First-principles data

DFT (PBEsol) run on ordered Ba₀.₇₅Sr₀.₂₅CoO₃ (Pm, #6), FM finished: formation energy = -1.92 eV atom⁻¹
r2SCAN meta-GGA run on PbSb₂Ti (R3m, #160) (remark: doubtful: it includes the strain energy of another functional's geometry) finished: formation energy = 0.05 eV atom⁻¹
PBE+U run on AsCrO₄Rb (P-1, #2) finished: formation energy = -1.97 eV atom⁻¹
SevenNet-l3i5 (machine-learned potential) run on AgRe₄ (I4/mmm, #139) finished: formation energy = 0.25 eV atom⁻¹
DFT (PBE) run on MgRuSb₂ (R3m, #160) finished: formation energy = 0.27 eV atom⁻¹
DFT (PBE) run on ordered PbHf₀.₅Ti₀.₅O₃ (P4/mmm, #123) finished: formation energy = -2.40 eV atom⁻¹
DFT (PBE) run on BCV₂ (P4/mmm, #123) finished: formation energy = -0.46 eV atom⁻¹
DFT (PBEsol) run on Hg2Zn2SSe3 (Pm) finished: formation energy = -0.43 eV atom⁻¹
DFT (PBEsol) run on Ba2LaCu3O7 (Pmmm) finished: formation energy = -1.92 eV atom⁻¹
PET-MAD-S 1.6 (machine-learned potential) run on ordered Mg₀.₂₅Cd₀.₅Hg₀.₂₅Te (Amm2, #38) finished: formation energy = -0.62 eV atom⁻¹
PET-MAD-S 1.6 (machine-learned potential) run on AlN₅Sc₃Y (R3m, #160) finished: formation energy = -1.94 eV atom⁻¹
PBE+U run on Fe₂K₄O₅Rb₂ (C2/m, #12) finished: formation energy = -1.49 eV atom⁻¹
PET-OMat-S+D3(BJ) (machine-learned potential) run on B₅GaN₃P₃ (Amm2, #38) finished: formation energy = -0.08 eV atom⁻¹
DFT (PBEsol) run on PdSi₄TaTi₂ (Pmmm, #47) finished: formation energy = -0.47 eV atom⁻¹
revPBE run on CdK₂O₆Se₂ (R-3m, #166) (remark: doubtful: it includes the strain energy of another functional's geometry) finished: formation energy = -1.15 eV atom⁻¹
SevenNet-l3i5 (machine-learned potential) run on BF₂Hg₂O₃Rb (R32, #155) finished: formation energy = -1.55 eV atom⁻¹
DFT (PBE) run on PbHgF3 (R3c) finished: formation energy = -1.76 eV atom⁻¹
WC run on ordered HgS₀.₅Se₀.₅ (R-3m, #166) finished: formation energy = -0.27 eV atom⁻¹
DFT (PBE) run on CN₂Nb₂V (P-6m2, #187) (remark: doubtful: it includes the strain energy of another functional's geometry) finished: formation energy = -0.80 eV atom⁻¹
r2SCAN meta-GGA run on Co₁₂TaTi₃ (R-3m, #166) (remark: doubtful: it includes the strain energy of another functional's geometry) finished: formation energy = -0.07 eV atom⁻¹
rSCAN run on BaHf₂O₆Pb (Pmm2, #25) (remark: doubtful: it includes the strain energy of another functional's geometry) finished: formation energy = -3.20 eV atom⁻¹
MACE-MPA-0 (machine-learned potential) run on iron monoantimonide (P6₃/mmc, #194) (remark: not the ground state) finished: formation energy = 0.03 eV atom⁻¹; vs experiment: formation enthalpy = -10 kJ/mol
MACE-MPA-0 (machine-learned potential) run on EuGd₂O₃ (Imm2, #44) finished: formation energy = -2.92 eV atom⁻¹
PET-OMAD-S (machine-learned potential) run on SnTe₂Zn (Pmn2₁, #31) (remark: doubtful: it includes the strain energy of another functional's geometry) finished: formation energy = -0.16 eV atom⁻¹